According to PBE, ordered Ga0.2Al0.8Sb (R3m, #160) has a hole mass (harmonic mean over directions) of 0.115 m_e.
According to AM05, ordered Sn0.5Si0.25Ge0.25O2 (Pmmm, #47) ((001)-plane biaxial strain: -1%) has a hole mass (harmonic mean over directions) of 1.805 m_e, an energy relative to the unstrained cell of 3.886 meV/atom and a mean in-plane stress, positive in tension of -5.889 GPa.